Simulation summary

Crystal & Case & Theory & Remark & Result \\
\hline
chlorinated α-Al$_2$O$_3$ (0001) surface with 5.1 terminal Cl and 5.1 bridging OH per nm² & reaction O-H* + WF6 → O-WF5* + HF (first ligand exchange), 1.37 nm² cell & r2SCAN+rVV10 & includes a rearrangement of the surface & ZPE correction to the pre-reaction adsorption energy 0.05 eV \\
hydroxylated wurtzite ZnO(0001) (5.6 bridging OH nm⁻²) & reaction O-SnI3* + H2O → O-SnI2(OH)* + HI (co-reactant's ligand exchange; following O-H* + SnI4 → O-SnI3* + HI; the grafted Sn is bonded to two O of the surface; one surface proton has also moved), 1.08 nm² cell & r2SCAN+rVV10 & the polar slab has an unscreened field & ZPE correction to the adsorption energy of the unreacted adsorbed state 0.12 eV \\